First-principles data

Task: estimate the PBEsol+DMFT result for WMo3P6As2 in Cm, No. 8.
Answer: largest local d moment surviving at long times in the paramagnet 0.066 μ_B, maximum short-time (τ = 0) d-shell moment 1.709 μ_B and quasi-particle mass in units of the bare band mass 1.061

Q: What does HSE06 give for the (100) surface of Pd6CuAs in I4/mmm (8.1 Å film)?
A: The calculated energy gap is 0.00 eV.

Q: What does r²SCAN give for neutral C in an interstitial position (C_{i}) in Ca2Pt4NiGe3 in P-4m2, No. 115 (30-atom cell, from the pure elements)?
A: The E_form is 2.22 eV.

Task: estimate the r²SCAN+rVV10 result for BaLaNO in R3m.
Answer: ΔHf -2.17 eV atom⁻¹

Q: What does r²SCAN give for an In dopant on a Cd site (In_{Cd}) (site 2 of 4) in Cd4Zn2S3Te3 in P3m1, No. 156 (1 in 12)?
A: The substitution energy E_sub is 0.95 eV.

Q: What does r²SCAN give for Cs2MoOBr5 in I4mm, No. 107?
A: The highest spin moment of any atom is 0.475 μ_B.

Task: estimate the GGA-PBEsol result for the (10-10) facet of V4Cr2Mn3 in P-3m1, No. 164 (13.9 Å film).
Answer: surface energy σ 3.62 J/m^2

Task: estimate the HSE06 result for MgCd3Ta2Pd18 in I4mm, No. 107.
Answer: DOS near EF (about ±0.4 eV) 0.416 states/eV per atom